Calculated properties

1. intermetallic TiNbNi2Zn2 (P-3m1, trigonal): PBEsol density of states within about 0.2 eV of the Fermi level 0.430 states/eV per atom, shear modulus (Hill average) 78.44 GPa, Young's modulus (Hill average) 204.2 GPa, elastic constant C11 307.3 GPa, elastic constant C12 127.5 GPa, elastic constant C13 89.82 GPa
2. Ti6InSn (P-6m2), on the lattice of Ti6InGe: HISS density of states within about 0.2 eV of the Fermi level 0.459 states/eV per atom
3. VGeAs (I4mm, tetragonal): LDA density of states within about 0.2 eV of the Fermi level 0.555 states/eV per atom, mean Fermi velocity 3.570 10⁵ m/s
4. intermetallic Ti2Mo (Fmmm, orthorhombic), with the lattice vectors of V2Mo: HSE06 density of states within about 0.2 eV of the Fermi level 1.024 states/eV per atom, mean Fermi velocity 3.936 10⁵ m/s
5. intermetallic MgYPdAg (F-43m, cubic): r2SCAN density of states within about 0.2 eV of the Fermi level 0.622 states/eV per atom, mean Fermi velocity 6.222 10⁵ m/s, Drude plasma energy (mean over directions) 6.109 eV, resistivity times mean free path, ρλ (mean over directions) 9.403 10⁻¹⁶ Ω m²
6. Pt2Mo-type VNi2 (Immm): r2SCAN+rVV10 density of states within about 0.2 eV of the Fermi level 0.807 states/eV per atom, mean Fermi velocity 3.664 10⁵ m/s
7. intermetallic Nb2W5 (R-3m, rhombohedral), (0001) biaxial strain, ε = +0.5%: r2SCAN+SOC density of states within about 0.2 eV of the Fermi level 0.369 states/eV per atom, energy relative to the unstrained cell 1.064 meV/atom, mean in-plane stress, positive in tension 2.129 GPa
8. intermetallic Ti3Ir (Immm, orthorhombic): HSEsol density of states within about 0.2 eV of the Fermi level 0.723 states/eV per atom, mean Fermi velocity 3.617 10⁵ m/s